DFT results

crystal & system & method & remark & NQCC C_Q for ¹⁷O [MHz] & asymmetry parameter of the nuclear quadrupole interaction \\
\hline
underdense amorphous InGaZnO4 of density 4.75 g/cm³ & O atom (bonded to 1 In and 2 Ga; 3.46 Å from the defect) at interstitial H (charge +1; as a hydroxyl; nearest metals Zn at 2.4 Å, In at 2.5 Å, Zn at 2.8 Å, Zn at 2.9 Å and Ga at 3.2 Å) & r2SCAN & such values missed their lab check; a learned potential made the glass; includes a lasting rearrangement of the glass & 4.77 & 0.58 \\